{"formula": "orthorhombic Pca2₁ ZrO2", "case": "(111) film at +1% biaxial strain, single domain, axis 1 the long one and 3 along the polarization as counted from fluorite", "xc": "PBEsol", "remark": "not checked against measurements", "piezoelectric strain coefficient d33,f of a clamped thin film, normal to the film plane [pm/V]": -1.63}
{"formula": "polar orthorhombic HfO2 (space group 29) with a cation-site Si fraction of 6.25%", "case": "(001) film at -2% biaxial strain, one quasi-random Hf30Si2O64 cell, single domain, axis 1 the long one and 3 along the polarization as counted from fluorite", "xc": "r2SCAN", "remark": "not checked against measurements", "piezoelectric strain coefficient d33,f of a clamped thin film, normal to the film plane [pm/V]": -2.31}
{"formula": "anion-doped polar o-HfO2 with 3.12% of the anion sites occupied by N and 1.56% of the O sites vacant as charge compensation", "case": "(001) film at +2% biaxial strain, Hf32O61N2 cell, single domain, axis 1 the long one and 3 along the polarization as counted from fluorite", "xc": "r2SCAN+rVV10", "remark": "not checked against measurements", "piezoelectric strain coefficient d33,f of a clamped thin film, normal to the film plane [pm/V]": -4.46}
{"formula": "Al0.67Sc0.33N (wurtzite), La content 16.7% of cation sites", "case": "(0001) film at +2% biaxial strain, one quasi-random Al24Sc16La8N48 cell, single domain", "xc": "LDA", "remark": "the same calculation in r2SCAN+rVV10 missed its lab check", "piezoelectric strain coefficient d33,f of a clamped thin film, normal to the film plane [pm/V]": 16.87}
{"formula": "polar o-ZrO2 co-doped on the cation sublattice with La (6.25%) and Ta (6.25%)", "case": "(001) film at +2% biaxial strain, one quasi-random Zr28La2Ta2O64 cell, single domain, axis 1 the long one and 3 along the polarization as counted from fluorite", "xc": "PBEsol", "remark": "not checked against measurements", "piezoelectric strain coefficient d33,f of a clamped thin film, normal to the film plane [pm/V]": -7.75}
{"formula": "GaN (wurtzite), Sc content 25% of cation sites", "case": "(0001) film at +1% biaxial strain, one quasi-random Ga36Sc12N48 cell, single domain", "xc": "r2SCAN", "remark": "the same calculation in r2SCAN+rVV10 missed its lab check", "piezoelectric strain coefficient d33,f of a clamped thin film, normal to the film plane [pm/V]": 6.86}
{"formula": "polar orthorhombic (Pca21) Hf0.5Zr0.5O2 with La on 6.25% of the cation sites and compensating vacancies on 1.56% of the O sites", "case": "(111) film at 0% biaxial strain, one quasi-random Hf15Zr15La2O63 cell, single domain, axis 1 the long one and 3 along the polarization as counted from fluorite", "xc": "LDA", "remark": "not checked against measurements", "piezoelectric strain coefficient d33,f of a clamped thin film, normal to the film plane [pm/V]": -2.70}
{"formula": "wurtzite-structure AlN containing 16.7 at.% calcium and 16.7 at.% silicon relative to total cations", "case": "(0001) film at +1% biaxial strain, one quasi-random Al32Ca8Si8N48 cell, single domain", "xc": "r2SCAN+rVV10", "remark": "this method missed its lab check", "piezoelectric strain coefficient d33,f of a clamped thin film, normal to the film plane [pm/V]": 4.48}
{"formula": "polar orthorhombic (Pca21) Hf0.5Zr0.5O2 with Zn on 3.12% of the cation sites and compensating vacancies on 1.56% of the O sites", "case": "(111) film at 0% biaxial strain, one quasi-random Zr16Hf15ZnO63 cell, single domain, axis 1 the long one and 3 along the polarization as counted from fluorite", "xc": "r2SCAN+rVV10", "remark": "not checked against measurements", "piezoelectric strain coefficient d33,f of a clamped thin film, normal to the film plane [pm/V]": -2.00}
{"formula": "wurtzite GaN with In on 33.3% of the cation sites", "case": "(0001) film at +3% biaxial strain, one quasi-random Ga32In16N48 cell, single domain", "xc": "PBEsol", "remark": "the same calculation in r2SCAN+rVV10 missed its lab check", "piezoelectric strain coefficient d33,f of a clamped thin film, normal to the film plane [pm/V]": 5.21}
{"formula": "polar orthorhombic (Pca21) ZrO2 with Ce on 6.25% of the cation sites", "case": "(111) film at 0% biaxial strain, one quasi-random Zr30Ce2O64 cell, single domain, axis 1 the long one and 3 along the polarization as counted from fluorite", "xc": "LDA", "remark": "not checked against measurements", "piezoelectric strain coefficient d33,f of a clamped thin film, normal to the film plane [pm/V]": -2.28}
{"formula": "wurtzite-structure AlN containing 16.7 at.% magnesium and 16.7 at.% hafnium relative to total cations", "case": "(0001) film at +1% biaxial strain, one quasi-random Al32Mg8Hf8N48 cell, single domain", "xc": "r2SCAN+rVV10", "remark": "this method missed its lab check", "piezoelectric strain coefficient d33,f of a clamped thin film, normal to the film plane [pm/V]": 13.26}
{"formula": "polar orthorhombic (Pca21) Hf0.5Zr0.5O2 with Sr on 3.12% of the cation sites and compensating vacancies on 1.56% of the O sites", "case": "(001) film at 0% biaxial strain, one quasi-random Zr16Hf15SrO63 cell, single domain, axis 1 the long one and 3 along the polarization as counted from fluorite", "xc": "r2SCAN", "remark": "not checked against measurements", "piezoelectric strain coefficient d33,f of a clamped thin film, normal to the film plane [pm/V]": -3.54}
{"formula": "AlN (wurtzite), Sc content 25% of cation sites", "case": "(0001) film at -3% biaxial strain, one quasi-random Al36Sc12N48 cell, single domain", "xc": "r2SCAN+rVV10", "remark": "not checked against measurements", "piezoelectric strain coefficient d33,f of a clamped thin film, normal to the film plane [pm/V]": 4.19}
{"formula": "GaN (wurtzite), In content 16.7% of cation sites", "case": "(0001) film at +2% biaxial strain, one quasi-random Ga40In8N48 cell, single domain", "xc": "PBEsol", "remark": "the same calculation in r2SCAN+rVV10 missed its lab check", "piezoelectric strain coefficient d33,f of a clamped thin film, normal to the film plane [pm/V]": 3.56}
{"formula": "wurtzite GaN with Gd on 33.3% of the cation sites", "case": "(0001) film at +2% biaxial strain, one quasi-random Ga32Gd16N48 cell, single domain", "xc": "r2SCAN", "remark": "the same calculation in r2SCAN+rVV10 missed its lab check", "piezoelectric strain coefficient d33,f of a clamped thin film, normal to the film plane [pm/V]": 8.92}